DFT results

Calculations on RaCoAl$_4$ (Pmma) with r2SCAN yield a volume of 21.5 Å^3/atom.

With PBEsol, we obtain for TiSiSe (P4/nmm) a volume of 15.8 Å^3/atom.

With PBE0, we obtain for Ba$_{23}$Sr$_6$CuO$_{30}$ (P1) a volume of 20.2 Å^3/atom.

Calculations on Ca$_8$Mg$_5$Fe$_2$Si$_{16}$O$_{48}$ (C2) with r2SCAN+U yield a volume of 11.1 Å^3/atom.

Calculations on Cu$_3$Sc$_2$AlO$_6$ (P6$_3$22) with r2SCAN yield a volume of 11.7 Å^3/atom.

With r2SCAN+rVV10, we obtain for Bi$_2$MnO$_4$ (P4$_2$/mbc) a volume of 16.3 Å^3/atom.

Calculations on LaTc4Ge2 (Cmmm) with r2SCAN yield a volume of 17.9 Å^3/atom.

With r2SCAN, we obtain for Ag3Al2V3O12 (Ia-3d) a volume of 11.5 Å^3/atom.

Calculations on Mo$_2$Ru$_2$N (P6$_3$/mmc) with r2SCAN yield a volume of 12.6 Å^3/atom.

Calculations on Li$_3$Fe$_3$Ga$_2$Se$_8$ (P-4) with r2SCAN yield a volume of 23.1 Å^3/atom.

With r2SCAN+D4, we obtain for Bi$_8$Te$_3$ (R-3m) a volume of 35.4 Å^3/atom.

Calculations on Y$_2$Te$_2$O$_7$ (P2/c) with r2SCAN yield a volume of 15.0 Å^3/atom.

With r2SCAN, we obtain for La$_2$Hf$_3$O$_9$ (C2/c) a volume of 14.4 Å^3/atom.

Calculations on calcium tin nitride (CaSnN2) (Pna21, #33) with r2SCAN+rVV10 yield a volume of 16.3 Å^3/atom.

Calculations on LiSi$_2$N$_3$ (Cc) with r2SCAN yield a volume of 9.5 Å^3/atom.

Calculations on Zr$_2$Ta$_2$C$_3$N (I4/mmm) with r2SCAN yield a volume of 11.8 Å^3/atom.

With HSE06, we obtain for ordered W$_{0.5}$Mo$_{0.5}$O$_3$ (P2$_1$/c) a volume of 13.9 Å^3/atom.

With r2SCAN+rVV10, we obtain for Ba2ZnTeO6 (R-3m) a volume of 13.9 Å^3/atom.

Calculations on ordered Ba$_{0.75}$Sr$_{0.25}$Te (Pm-3m) with HSE06+D3 yield a volume of 39.9 Å^3/atom.

Calculations on Mo$_6$ZnP (Pm-3) with r2SCAN yield a volume of 14.6 Å^3/atom.

With vdW-DF-cx, we obtain for Pb$_3$O$_2$(OH)$_2$ (R3c) a volume of 17.5 Å^3/atom.

Calculations on Ru$_2$GaGe (Fm-3m) with r2SCAN yield a volume of 13.5 Å^3/atom.

With r2SCAN+rVV10, we obtain for Ba$_2$PtSe (P6$_3$/mmc) a volume of 34.0 Å^3/atom.

Calculations on TiRe$_3$N$_2$ (P6$_3$/mmc) with r2SCAN yield a volume of 11.3 Å^3/atom.